a free-standing (111) slab of polar orthorhombic (Pca21) HfO2 with 5 cation layers (bulk P along [001], 1 surface oxygen per face per 45 Å² cell replaced, each by 2 chlorine atoms) was studied in one-shot HSE06 on r2SCAN+rVV10 orbitals and geometries (remark: not checked against measurements), where its energy of the crystal that it was cut from relative to the bulk monoclinic (P21/c) phase equals 71.9 meV per cation and its change in ionisation energy from the bare film (from the bulk band edge, mean of both faces) equals 0.78 eV.
Within r2SCAN on r2SCAN+rVV10 geometries, a slab model of the orthorhombic Pbcn Hf0.5Zr0.5O2 (101) surface (free-standing, 3 cation layers) (indexing cell: 4.9 × 5.7 × 5.2 Å, cation order: alternating Hf/Zr planes, adsorbates: none) (remark: not checked against measurements) is found to have an energy of the crystal that it was cut from relative to the bulk monoclinic (P21/c) phase of 107.4 meV per cation.
a free-standing (011) slab of polar orthorhombic (Pca21) ZrO2 with 8 cation layers (bulk P along [001], 3 surface oxygen per face per 38 Å² cell replaced, each by 2 fluorine atoms) was studied in one-shot HSE06 on r2SCAN+rVV10 orbitals and geometries (remark: not checked against measurements), where its energy of the crystal that it was cut from relative to the bulk monoclinic (P21/c) phase equals 62.4 meV per cation.